Computed values

compound, symmetry, method, average distance between each C atom and its closest neighbour [Å], average distance between each B atom and its closest neighbour [Å]
monoclinic BCCoGd, "Cc, No. 9", DFT-PBEsol, 1.502, 1.502